| crystal | space group | case | functional | result |
|---|---|---|---|---|
| SrCF | C2/m | - | SOGGA11 | low-frequency dielectric constant 18.3 |
| InPd3 | #221 | uniaxially strained by +1% along [001] | r2SCAN | lowest optical phonon frequency at Γ (imaginary shown as negative) 116.4 cm^-1 |
| Ag3Pt | #123 | - | r2SCAN | atomic volume 16.7 Å³ per atom |
| NiCuIn4 | P4/mmm | at 1.5 GPa | LDA | density of states within about 0.2 eV of the Fermi energy 0.354 states/eV per atom |
| Bi2ZnF8 | #12 | - | r2SCAN | formation energy -2.58 eV atom⁻¹ |
| Rb4OCl2 | #139 | - | N12 | CBM effective mass 0.45 m₀ |
| Al3Cr8B | #89 | - | LDA | density of states within about 0.4 eV of the Fermi energy 0.931 states/eV per atom |
| AlInBaGe2 | #156 | - | PBEsol | atomic volume 26.0 Å³ per atom |